Simulation summary

the aqueous cleavage of the Si-O bond of Si(NH2)(OH)2-OSiH3 (a cluster model of silicon oxynitride) by F⁻ with NH4⁺, 3 further explicit waters, etchant at 1 mol/L, its parts already together, associative path by ωB97M-V/C-PCM//B3LYP-D4 (remark: this method missed its lab check) → Gibbs energy of the reactant complex relative to the separated reactants (25 °C) 12.3 kJ/mol, Gibbs energy of the first transition state relative to the separated reactants (Si-F forms, 25 °C) 34.4 kJ/mol, Gibbs energy of the intermediate relative to the separated reactants (adduct, 25 °C) 18.1 kJ/mol, Gibbs energy of the second transition state relative to the separated reactants (Si-O breaks, 25 °C) 56.6 kJ/mol, Gibbs energy of the product complex relative to the separated reactants (25 °C) 1.4 kJ/mol
O vacancy close to the GaN(0001)/HfO2 interface, 0.8 Å into the amorphous HfO2 from interface 1, the Ga face, (0001), of GaN against HfO2, total charge +1, reaction: H in the O vacancy → the vacancy + H on a nearby anion by HISS + transition-state theory with a kT/h prefactor (remark: one path at one site in one model; the products have a lower arrangement; not checked against measurements) → log10 of the zero-point-corrected reverse rate per second (at 125 °C) 4.3, log10 of the zero-point-corrected reverse rate per second (at 400 °C) 8.1